Simulation summary

Task: estimate the B3LYP-D3(BJ) saddle energies with OrbMol vibrations in transition-state theory result for BCl3 at a reaction temperature of 150 °C.
Answer: log10 of the oxide selectivity -4.83

Q: What does B3LYP-D3(BJ) energies with OrbMol vibrations in transition-state theory give for methoxyboron dichloride (100 °C)?
A: The log10 of the oxide selectivity is -7.30.